* osmium ditelluride [Pnnm], As incorporated on the Te sublattice (As_Te): r2SCAN with HSE06 band edges zero-phonon line (ZPL) for electron capture at q = 0 0.86 eV, lattice reorganization energy λ (e⁻ capture, initial q = 0) 0.23 eV, average vibrational quantum for electron capture by a centre of charge 0 21 meV, lower-bound Huang-Rhys factor for capture of an electron by the defect with charge 0 10.7, classical CC-diagram barrier to nonradiative electron trapping by a defect of charge 0 0.44 eV, peak emission energy E_em for electron capture at charge 0 (if radiative) 0.63 eV
* alpha-AgI3O8, Sm-for-Ag substitution, Wyckoff site 2b, x = 0.5, y = 0, z = 0.03, at equilibrium with the host's decomposition phases: r2SCAN with HSE06 band edges (remark: further charges may be stable) formation energy at the VBM for charge state +2 -1.09 eV, formation energy at the VBM for charge state +1 1.02 eV, formation energy at the VBM for charge state 0 2.74 eV